a single W adatom on Ta(110) with Ga in a quarter of its top layer was studied in DFT (PBEsol) (remark: not checked against measurements; the added element's arrangement is assumed), where its hopping diffusion barrier in the easiest direction equals 1.534 eV and its barrier for exchange with a surface atom equals 1.024 eV.
a single Ti atom adsorbed on clean InAs(110) was studied in r2SCAN+rVV10 (remark: this method missed its lab check on barriers; the adatom is metastable, as it's lower once it enters or rearranges the surface; it may sink or react before it hops; it lies within the top layers, so is no ordinary adatom; functionals disagree on its spin), where its hopping diffusion barrier in the easiest direction equals 1.478 eV.
a P monomer on W(211) was studied in r2SCAN+rVV10 (remark: this method missed its lab check on barriers; the program warned about an electronic state; the slab's magnetism may be an artefact), where its hopping diffusion barrier in the easiest direction equals 0.652 eV and its hopping diffusion barrier in the second easiest direction equals 1.153 eV.
a single Nb atom adsorbed on monolayer 1T-ZrS<sub>2</sub> was studied in r2SCAN+rVV10 (remark: this method missed its lab check on barriers; may depend on the cell and k-mesh), where its hopping diffusion barrier in the easiest direction equals 1.347 eV.
Within DFT (PBEsol), an Y monomer on Cu(111) (remark: the same calculation in r2SCAN+rVV10 missed its lab check on barriers) is found to have a hopping diffusion barrier in the easiest direction of 0.020 eV.